Simulation summary

compound	symmetry	case	functional	remark	lowest optical phonon frequency at Γ (imaginary shown as negative) [cm⁻¹]
SrZnSn	No. 194	-	PET-OMAD-S (machine-learned potential)	-	45.04
BiFeO3 (BFO)	No. 6	-	PBEsol	not the ground state	76.48
KCoO2	No. 129	-2% (001) biaxial strain	r2SCAN	not the ground state	101.0
KNa3Pt2H4	No. 115	-	PET-OMAD-S (machine-learned potential)	-	56.12